Compound & System & Method & R_Ru–O [angstrom] \\
\hline
gaseous Ru(OH) & name: hydroxoruthenium & ωB97X-D3(BJ) & 1.905 \\